First-principles data

LiCaBi [Pnma], (100) surface | r²SCAN+rVV10 | specific surface energy: 0.82 J m-2
CaMg2Sb2(10-12) [P-3m1] | r²SCAN | specific surface energy: 0.62 J m-2
LaYO2(O2) [Cm], (001) surface plane | r²SCAN | specific surface energy: 0.95 J m-2
Pr2O2Te [I4/mmm], (001) surface | r²SCAN | specific surface energy: 0.72 J m-2